Calculated properties

## P42/nmc tetragonal HfO₂ containing 12.5% cerium on the metal sites, ε_xx = ε_yy = 0% referred to the polar phase's (001) plane, this phase's own lowest-energy orientation, one SQS realization, Hf₂₈Ce₄O₆₄
HSE06 on r2SCAN+rVV10 geometries results
remark: the same calculation in r2SCAN+rVV10 missed its lab check; the tetragonal cell is distorted, and is tetragonal only on average
relative energy with respect to the ferroelectric Pca2_1 film: 52.1 meV per formula unit

## antipolar orthorhombic (Pbca) Hf₀.₅Zr₀.₅O₂ doped with 6.25 cat.% Ba, charge-compensated by oxygen vacancies on 3.12% of the O sites, ε_xx = ε_yy = 0% referred to the polar phase's (001) plane, this phase's own lowest-energy orientation, one SQS realization, Hf₁₅Zr₁₅Ba₂O₆₂
DFT (r2SCAN) results
remark: not checked against measurements
relative energy with respect to the ferroelectric Pca2_1 film: -22.1 meV per formula unit